Computed values

formula	system	method	remark	Gibbs free energy of the product complex relative to the separated reactants at 25 °C [kJ mol⁻¹]
OH⁻-induced splitting of the Si–N bond of the water-solvated silicon nitride cluster Si(NH2)2F-NHSiH3	2 further explicit waters, etchant at 1 mol/L, associative path	ωB97M-V/C-PCM//B3LYP-D4	this method missed its lab check	-37.4